DFT results

At the r2SCAN meta-GGA level, As<sub>Ge</sub> (site 4 of 5) in SnGe<sub>5</sub> (space group P6<sub>3</sub>mc) (1 out of 40) (remark: doubtful: the moment doesn't fit the electron count, so bands are partly filled on this k-mesh) shows a calculated highest occupied to lowest unoccupied eigenvalue gap of 0.000 eV.
According to AM05, triclinic CuWO<sub>4</sub> (remark: not the ground state) has a calculated highest occupied to lowest unoccupied eigenvalue gap of 0.000 eV.
According to HSE06 hybrid DFT, Sn<sub>Ga</sub> (site 1 of 4) in In<sub>2</sub>Ga<sub>4</sub>As<sub>5</sub>Sb (space group Pm) (1 out of 8) has a calculated highest occupied to lowest unoccupied eigenvalue gap of 0.000 eV.
At the HSE06 hybrid DFT level, neutral V<sub>As</sub> (site 2 of 4) in Ga<sub>7</sub>P<sub>3</sub>As<sub>4</sub> (space group R3m) (42 atoms/cell) shows a calculated highest occupied to lowest unoccupied eigenvalue gap of 0.000 eV.
At the DFT (PBEsol) level, a neutral As vacancy (site 2 of 5) in In4Al2PAs5 (space group P3m1) (36-atom cell) shows a calculated highest occupied to lowest unoccupied eigenvalue gap of 0.000 eV.
According to HSE06 hybrid DFT, Nb<sub>Sc</sub> in ScRhZn<sub>4</sub> (space group F-43m) (1 out of 4) has a calculated highest occupied to lowest unoccupied eigenvalue gap of 0.000 eV, a net spin magnetic moment per cell of 2 μ_B and a highest spin magnetic moment among all atomic sites of 1.303 μ_B.
According to DD-RSH-CAM, S<sub>Cl</sub> (2-fold site) in H<sub>8</sub>CdCuO<sub>4</sub>Cl<sub>4</sub> (space group P-1) (1 out of 12) has a calculated highest occupied to lowest unoccupied eigenvalue gap of 3.098 eV, a net spin magnetic moment per cell of 4 μ_B and a highest spin magnetic moment among all atomic sites of 0.894 μ_B.
At the MS1 level, In<sub>6</sub>NPAs<sub>4</sub> (space group Pm) shows a calculated highest occupied to lowest unoccupied eigenvalue gap of 0.000 eV.
According to HSE06+D3(BJ), Cu substituting for Pb in BaPb2C2O6F2 (space group R-3m) (1 in 8) has a calculated highest occupied to lowest unoccupied eigenvalue gap of 3.119 eV, a net spin magnetic moment per cell of 1 μ_B and a highest spin magnetic moment among all atomic sites of 0.761 μ_B.
According to MS-B86bl, a neutral Sc vacancy in ScSbO4 (space group I41md) (24-atom cell) has a calculated highest occupied to lowest unoccupied eigenvalue gap of 0.000 eV.
At the HSE06 hybrid DFT level, Hf<sub>Cu</sub> (site 2 of 2) in kesterite-type Cu<sub>2</sub>ZnGeTe<sub>4</sub> (1 out of 8) shows a calculated highest occupied to lowest unoccupied eigenvalue gap of 0.000 eV.
According to DD-RSH-CAM, neutral V<sub>Cd</sub> (site 6 of 6) in Cd<sub>6</sub>S<sub>2</sub>SeTe<sub>3</sub> (space group P3m1) (36 atoms/cell) has a calculated highest occupied to lowest unoccupied eigenvalue gap of 0.000 eV, a net spin magnetic moment per cell of 0.000 μ_B and a highest spin magnetic moment among all atomic sites of 0.006 μ_B.